DFT results

crystal & symmetry & functional & result \\
\hline
KIn₂NpI₆ & R3 & r2SCAN+rVV10 & hole effective mass in the ab plane 1.4 m0; effective hole mass along the crystallographic c axis 3.2 m0 \\
YBi2O4I & P4/mmm & r2SCAN meta-GGA & elastic constant C11 167 GPa; elastic constant C12 82.7 GPa; elastic constant C13 33.2 GPa; elastic constant C33 84.4 GPa; elastic constant C44 27.7 GPa; elastic constant C66 82.0 GPa \\